{"formula": "W-doped Σ5 (210)[001] symmetric tilt grain boundary of bcc Mo", "case": "one solute per 0.89 nm² of boundary area", "xc": "r2SCAN", "remark": "not checked against measurements", "free-surface segregation energy from a substitutional site in bulk Mo (negative if bound) (solute at its most stable site on either fracture surface) [eV]": 0.00}